Calculated properties

NbC (Fm-3m), Ni on Nb's site by PBEsol on r2SCAN geometries (remark: not checked against measurements; the ideal crystal is unstable in this method) -> dissolution energy of Ni with elemental bulk Ni and Nb as reference states 4.06 eV
Si nitride Si-N bond cleavage by HF2⁻ (Si(NHSiH3)2(OH)-NHSiH3 cluster, aqueous phase), associative pathway, 3 additional explicit waters, etchant concentration 1 mol/L by r2SCAN-D4/SMD//B3LYP-D4 (remark: this method missed its lab check) -> relative Gibbs energy of the adduct INT2 (25 °C, separated reactants as zero) -5.5 kJ mol⁻¹, relative free energy ΔG of the adduct INT3 at 25 °C with the separated reactants as reference -8.2 kJ mol⁻¹
Al2SiO5 on (0001) GaN, N atom (bonded to 1 Si at 1.79 Å and 3 Ga at 1.98 to 2.03 Å; bonded to the added Si; 1.5 Å into the GaN from the interface at the Ga face (0001) of GaN) at a Ga dangling bond (backed by three N) with Si in place of the Ga (charge +1; spin moment 1 μB; 1.0 Å into the GaN from the interface at the Ga face (0001) of GaN) in a stack by PBEsol ΔSCF on HSE06 geometries (remark: atoms' shifts narrowly missed their lab check; one small model of the interface) -> initial-state contribution to the N 1s core-level shift relative to the mean line position inside defect-free GaN 0.98 eV, N 1s core-level shift due to final-state screening, measured from the interior average of the GaN with the defect absent 0.06 eV
amorphous indium gallium oxide with an atomic In:Ga ratio of 1:1, O atom (bonded to 4 In at 2.07 to 2.21 Å), pristine, quenched model 7 by r2SCAN (remark: such values missed their lab check; a learned potential made the glass) -> ¹⁷O quadrupole coupling constant (C_Q) 1.79 MHz, η (EFG) 0.22
zinc selenide, N_{Se}-In_{Zn}, charge 0, atom: In with 1 N at 2.12 Å and 3 Se at 2.64 to 2.65 Å, part of the defect by r2SCAN ΔSCF (remark: such values missed their lab check, which had only other elements) -> In 3d core-level shift with respect to In_Zn in the +1 charge state -0.59 eV, In 3d initial-state CLS vs. In_Zn (q = +1) -0.66 eV, final-state component of the In 3d CLS (vs. In_Zn with q = +1) 0.07 eV
Ru(0001), with a quarter layer of O in hcp hollows (2×2), surface Ru atom (bonded to 9 Ru, and to Mo of the adsorbate; 1.1 Å below the adsorbate-free surface's top heavy atom) beside intact adsorbed Mo(C6H6)2, coverage 0.99 per nm² by r2SCAN on r2SCAN+rVV10 geometries (remark: partly dissociated, with a bond stretched by over 18%; at best metastable, as a reacted form is lower; a bond of the surface opens) -> Q_Bader of Ru (ground state) -0.18 e, Bader charge of Ru with the core hole (hole charge included) -0.48 e
Cl transfer to the surface (TaCl5* → TaCl4* + Cl*) on the Si-terminated TaSi2(10-12) slab with a preadsorbed Ta layer of 17.7 atoms nm⁻², slab cell with a surface area of 1.53 nm² by rev-vdW-DF2 (remark: this method missed its lab check on clean surfaces' barriers; the surface itself rearranges; an adsorbed state may be short-lived; it may split as it lands; the layer has a lower arrangement that the search missed) -> forward barrier E_a,fwd, referenced to the adsorbed reactant 0.25 eV
Ba,W co-doped antipolar orthorhombic Pbca Hf0.5Zr0.5O2 with 6.25% Ba and 6.25% W on the cation sites, cell and ions relaxed to zero stress, single Hf14Zr14Ba2W2O64 SQS cell by LDA (remark: not checked against measurements) -> calculated band-gap energy (counting any defect levels) 2.03 eV
a 5-layer stack of WS2 in AbA BcB CbC BaB AbA stacking, sites lettered from the bottom, anions in capitals by optB86b-vdW (remark: not checked against measurements; this method probably binds layers somewhat too strongly) -> layer-layer binding energy per vdW interface 25.26 meV/Å²
cubic carbon (Fd-3m), O_{C}-Mg_{C}, charge +1, spin 3/2, about Cs symmetry, nucleus: C with 3 C at 1.47 to 1.51 Å and 1 Mg at 1.87 Å, 3.27 Å from the atom with the most spin, mean of 2 alike by HSE06 (remark: the ground state is unsure) -> A_iso(¹³C) 23.1 MHz, b(¹³C) (where A∥ = a + 2b) 18.7 MHz, net spin within the atom's Voronoi cell 0.453 electrons, s contribution to the site's PAW-sphere spin magnetisation 0.020 electrons, spin-up minus spin-down p occupation in the atom's PAW sphere 0.301 electrons
4H-silicon carbide, Ni_{C}, neutral defect on a quasi-cubic C site of the 4H lattice by r2SCAN + T-matrix (remark: not checked against measurements) -> frequency of the lowest phonon-scattering resonance, sharp or broad, determined from scattering phase shifts 4.1 THz
ZnF2(110) + 1 ZnF2 unit, ligand transfer F* + AlCl(CH3)2 → CH3* + AlFCl(CH3), which hands CH3 to the added Zn atom (originally bonded to 5 F), 1.65 nm² slab cell by rev-vdW-DF2//r2SCAN+rVV10 (remark: not checked against measurements; a surface atom is also pulled from its site) -> energy change from the most tightly bound state found to the separated products 2.26 eV
third transition state in the aqueous cleavage of the Si-O bond of SiF3-OZr(OH)3 (a cluster model of a silicate of Zr) by water, 3 further explicit waters, in pure water, associative path; at this point: Si-O forms by B3LYP-D4/C-PCM -> internuclear distance of the scissile Si–O bond to the leaving group 1.768 Å, modulus of the imaginary frequency ω_i 72 cm-1, length of the forming Si–O bond 3.084 Å, angle θ between the incipient bond and the bond to the leaving group (LG) 80 °
single Ge-for-Si substitution 0.4 Å under the terminating Sc plane of ScSi(010), b > a > c by BEEF-vdW on rescaled rev-vdW-DF2 geometries (remark: the same calculation in rev-vdW-DF2 missed its lab check on pure metals; run without spin, though it may be magnetic; reference state: run without spin, though it may be magnetic) -> segregation energy relative to the equivalent site 5.4 Å below the surface (negative if this site is favored) -0.18 eV
amorphous In-Ga-Zn oxide (In:Ga:Zn = 4:1:1), O atom (bonded to 3 In at 2.03 to 2.11 Å), defect-free, quenched sample 7 by HSE06 on r2SCAN geometries (remark: such values missed their lab check; a learned potential made the glass) -> ¹⁷O quadrupole coupling constant (C_Q) 5.00 MHz
magnesium oxide, Na_{Mg}-B_{Mg}, charge +1, spin 1/2, about C1 symmetry, nucleus: Na with 6 O at 2.20 to 2.28 Å, part of the defect, 2.27 Å from the atom with the most spin by r2SCAN on HSE06 geometries -> C_Q(²³Na) -2.50 MHz, net spin within the atom's Voronoi cell 0.002 electrons